{"compound": "InPt2Ca2", "space_group": "C2/c", "system": "+1.5% (100) biaxial strain", "method": "r2SCAN", "computed bandgap [eV]": 0.00}